First-principles data

Crystal & System & Theory & Remark & Result \\
\hline
amorphous In-Zn-O with In:Zn = 1:5 & O atom (bonded to 4 Zn; 3.89 Å from the defect) at interstitial H (charge -1; as H on metal; nearest metals Zn at 1.6 Å, Zn at 1.7 Å, Zn at 2.7 Å, Zn at 2.7 Å and Zn at 2.8 Å) & HSE06 on r²SCAN geometries & such values missed their lab check; a learned potential made the glass; usually not the lowest form at this charge & quadrupole coupling C_Q of ¹⁷O 2.72 MHz \\
InGaZnO$_{4}$ with an amorphous structure & O atom (bonded to 4 In; 2.74 Å from the defect) at an O vacancy holding one H (charge -1; as H on metal; the missing O was bonded to 1 In, 1 Ga and 1 Zn; nearest metals In at 1.8 Å, Zn at 1.9 Å, Ga at 2.1 Å, In at 2.7 Å and In at 3.5 Å) & r2SCAN meta-GGA & such values missed their lab check; a learned potential made the glass; it may ionize in a larger cell; metals trap two of the electrons, and in HSE06 such forms are almost never as stable as charge +1 & quadrupole coupling C_Q of ¹⁷O 2.92 MHz; field-gradient asymmetry η 0.48 \\
amorphous 2:1:1 indium-gallium-zinc oxide & O atom (bonded to 3 In and 1 Ga; 2.57 Å from the defect) at an O vacancy holding two H (charge +2; as one H on metal and a hydroxyl; the missing O was bonded to 4 In; nearest metals In at 2.0 Å, In at 2.3 Å, In at 2.4 Å, In at 2.7 Å and In at 3.6 Å) & r2SCAN meta-GGA & such values missed their lab check; a learned potential made the glass & quadrupole coupling C_Q of ¹⁷O -2.34 MHz; field-gradient asymmetry η 0.56 \\
amorphous 3:1:1 indium-gallium-zinc oxide & O atom (bonded to 2 In and 1 Ga at 1.82 to 2.18 Å), defect-free, quenched sample 3 & r²SCAN with semicore states & such values missed their lab check; a learned potential made the glass & quadrupole coupling C_Q of ¹⁷O 3.63 MHz \\
amorphous 1:3:2 indium-gallium-zinc oxide & O atom (bonded to 2 Ga and 1 Zn; 3.81 Å from the defect) (the lower in coupling of 2 such) at an O vacancy holding one H (charge -1; as H on metal; the missing O was bonded to 3 Ga; nearest metals Ga at 1.4 Å, In at 2.1 Å, Zn at 2.4 Å, Ga at 3.3 Å and Ga at 3.4 Å) & HSE06 on r²SCAN geometries & such values missed their lab check; a learned potential made the glass; metals trap two of the electrons, and in HSE06 such forms are almost never as stable as charge +1 & quadrupole coupling C_Q of ¹⁷O -6.40 MHz \\
amorphous In-Ga-Zn oxide (In:Ga:Zn = 10:1:1) & O atom (bonded to 2 In, 1 Ga and 1 Zn; 3.35 Å from the defect) at interstitial H (charge -1; as a hydroxyl; nearest metals In at 2.5 Å, In at 2.8 Å, In at 2.8 Å, Ga at 2.8 Å and Zn at 2.9 Å) & r2SCAN meta-GGA & such values missed their lab check; a learned potential made the glass; it may ionize in a larger cell; metals trap two of the electrons, and in HSE06 such forms are almost never as stable as charge +1; includes a lasting rearrangement of the glass & quadrupole coupling C_Q of ¹⁷O 1.99 MHz; field-gradient asymmetry η 0.44 \\
amorphous 4:1:1 indium-gallium-zinc oxide & O atom (bonded to 3 In and 1 Ga; 2.51 Å from the defect) at interstitial H (charge -1; as H on metal; nearest metals In at 1.8 Å, In at 2.1 Å, Zn at 2.2 Å, Zn at 2.8 Å and Ga at 3.0 Å) & LAK on r²SCAN geometries & such values missed their lab check; a learned potential made the glass; the structure isn't a minimum in HSE06; usually not the lowest form at this charge & quadrupole coupling C_Q of ¹⁷O 2.39 MHz \\